r²SCAN+rVV10 run on Si(111), with one Br on each top Si atom, etch step F(g) → F (on the site's own Si), with none of the surface's bonds parted (the first reaction of F• near the Si-Si back bond of (*Si)3SiBr), 1.15 nm² cell (remark: its electronic state is in doubt) finished: bond distance of the new Si–F bond in the final state = 1.66 Å